DFT results

Formula, Theory, Closest C(ads)–Co(surf) contact [Å], Closest H(ads)–Co(surf) contact [Å], Closest N(ads)–Co(surf) contact [Å], Longest C-H bond length in the adsorbate [Å], Longest C-N bond length in the adsorbate [Å]
CH3NCH2 adsorbed on Co(0001), rev-vdW-DF2, 2.06, 1.76, 1.97, 1.16, 1.47